Calculations on BaPb(CO3)2 (Pm, No. 6) (gap: HSE06, wavelength: 589, thickness: 500) with r2SCAN+rVV10 with independent particles and HSE06's gap, at 589 nm yield a n at 589 nm of 1.87 and a birefringence at a wavelength of 589 nm of 0.212.
Calculations on LiLaP2Se6 (R3, No. 146) (gap: HSE06, wavelength: 589, thickness: 500) with r2SCAN+D4 with independent particles and HSE06's gap, at 589 nm yield a n at 589 nm of 2.76 and a birefringence at a wavelength of 589 nm of 0.441.
Calculations on LaCrO4 (I41/amd) (gap: own, wavelength: 589, thickness: 500) with r2SCAN with independent particles and r2SCAN's gap, at 589 nm yield a n at 589 nm of 2.53 and a birefringence at a wavelength of 589 nm of 0.110.
With r2SCAN with independent particles and HSE06's gap, at 589 nm, we obtain for Li2PO2N (Cmc21, No. 36) (gap: HSE06, wavelength: 589, thickness: 500) a n at 589 nm of 1.70 and a birefringence at a wavelength of 589 nm of 0.064.